Computed values

r2SCAN+rVV10 gives diethylzinc adsorbed on a full inhibitor layer of (dimethylamino)trimethylsilane (bound by SiMe3(NMe2) + H* → SiC3H9* + C2H7N; 2.5 per nm²) on amorphous HfO2 with 6.7 OH per nm² (1.19 nm² cell) (remark: not checked against measurements; one patch of a glass that a learned potential made) an adsorption energy for molecular (undissociated) adsorption, negative if favorable of -0.65 eV.
rev-vdW-DF2//r2SCAN+rVV10 gives tris(tert-butoxy)(hydroxy)silane adsorbed on a full inhibitor layer of (dimethylamino)trimethylsilane (bound by SiMe3(NMe2) → SiC5H14N* + ½ H2; 2.0 per nm²) on clean tungsten (110) surface (1.48 nm² periodic slab model) (remark: not checked against measurements) an adsorption energy for molecular (undissociated) adsorption, negative if favorable of -0.78 eV.
rev-vdW-DF2//r2SCAN+rVV10 predicts that tricarbonyl(trimethylenemethane)ruthenium adsorbed on a full inhibitor layer of hexafluoroacetylacetone (enol) (bound by Hhfac → C5HO2F6* + ½ H2; 2.5 per nm²) on clean ruthenium (0001) surface (1.57 nm² periodic slab model) (remark: not checked against measurements) has an adsorption energy for molecular (undissociated) adsorption, negative if favorable of -0.36 eV.
r2SCAN+rVV10 predicts that bis(cyclopentadienyl)dimethylhafnium adsorbed on a full inhibitor layer of acetylacetone (enol) (bound by Hacac → C5H7O2* + ½ H2; 2.7 per nm²) on clean copper (111) surface (1.48 nm² periodic slab model) (remark: not checked against measurements) has an adsorption energy for molecular (undissociated) adsorption, negative if favorable of -0.64 eV.
r2SCAN+rVV10 gives tricarbonyl(trimethylenemethane)ruthenium adsorbed on a full inhibitor layer of (tert-butyl)(dimethylamino)dimethylsilane (bound by SiMe2(tBu)(NMe2) + H* → SiC6H15* + C2H7N; 0.7 per nm²) on methylated amorphous SiO2 (a model of SiOCH), with 2.8 Si-CH3 and 1.4 OH per nm² (1.45 nm² cell) (remark: not checked against measurements; one patch of a glass that a learned potential made; the slab may have a lower form) an adsorption energy for molecular (undissociated) adsorption, negative if favorable of -0.58 eV.
r2SCAN+rVV10 predicts that dicarbonyl(cyclopentadienyl)(ethyl)ruthenium adsorbed on clean TiN (100) facet (1.16 nm² periodic slab model) (remark: not checked against measurements) has an adsorption energy for molecular (undissociated) adsorption, negative if favorable of -1.76 eV.